Simulation summary

BiAlIrO₆(101̄0) surface [P3̄1c], terminated by Al (out of AlIr), with a half-occupied layer of O, a half-occupied layer of O, Ir (out of AlIr) and Bi₂O₄ beneath by DFT-r2SCAN => surface energy 1.0 J/m2
Tl₄ThS₄ [C2/m] by r2SCAN+rVV10 => energy of formation -1.1 eV/atom
WO3 [P-421m], self-trapped electron by DFT-r2SCAN (remark: The perfect crystal gains by a distortion that a defect or a carrier set off in another calculation, so it is probably unstable at 0 K, and these numbers are for the undistorted form; no self-trapped carrier was found) => trapping energy 0.00 eV
Sr(AsF₆)F(001) surface [P1̄], F-terminated, with F beneath by DFT-r2SCAN => surface energy 0.2 J/m2